r²SCAN predicts that Hf2Ti3S2 (space group C2/m) has a total magnetic moment per atom of 0.00 μ_B/atom. r²SCAN predicts that Li3AlHfO5 (space group Cm) has a total magnetic moment per atom of 0.00 μ_B/atom.